Task: estimate the DFT (r2SCAN) result for PtY₃ in Cmcm (P = 6 GPa).
Answer: lattice constant a 3.755 angstrom, lattice constant b 11.97 angstrom, c-axis length 8.940 angstrom, volumetric mass density 7.636 g/cm3, average nearest-neighbor distance 2.877 angstrom and average distance from the Pt site to its 8 nearest neighbors 2.944 angstrom

Q: What does DFT (r2SCAN) give for GaNiPdSiSr in Pma2?
A: The lattice constant a is 5.977 angstrom, the lattice constant b is 9.940 angstrom, the c-axis length is 6.040 angstrom, the volumetric mass density is 6.489 g/cm3 and the average nearest-neighbor distance is 2.566 angstrom.

Task: estimate the hybrid DFT (HSE06) result for ordered Cd₀.₂Mg₀.₂Zn₀.₆O in P1.
Answer: lattice constant a 4.689 angstrom, lattice constant b 5.715 angstrom, c-axis length 5.720 angstrom, volumetric mass density 5.376 g/cm3, average nearest-neighbor distance 1.998 angstrom and d_min(O–first shell) 1.963 angstrom

Task: estimate the DFT (r2SCAN) result for Hg₂Mg₂S₅Sn in R3m.
Answer: lattice constant a 3.846 angstrom, c-axis length 47.71 angstrom, volumetric mass density 5.940 g/cm3, average nearest-neighbor distance 2.687 angstrom, d_min(S–first shell) 2.614 angstrom and longest S bond length in the first coordination shell 2.873 angstrom